Simulation summary

compound  symmetry  theory  calculated bandgap [eV]
CsHgInCl6  P312  TASK  4.00